crystal; case; method; remark; absolute height of the 1st of 3 peaks in the oxygen K-edge absorption spectrum [Mb]; O K-edge XANES peak height (absolute cross section, 2nd of 3 peaks) [Mb]; photoabsorption cross-section σ at the 3rd of 3 O K-edge peaks [Mb]
amorphous InGaZnO4 of low density (4.75 g/cm³); "O atom (neighbours Ga at 1.84 Å (which has 4 O), Zn at 1.89 Å (3 O), In at 2.09 Å (4 O); 2.82 Å from the defect) at an O vacancy (charge +2; the missing O was bonded to 1 In, 1 Ga and 1 Zn; nearest metals In at 2.3 Å, Zn at 2.4 Å, Ga at 2.7 Å, Zn at 2.9 Å and Zn at 3.5 Å), 1 eV broadening, energy scale calibrated to ZnO's measured peak"; r²SCAN with a full core hole; "not checked against measurements; a learned potential made the glass; includes a lasting rearrangement of the glass"; 1.26; 0.76; 0.68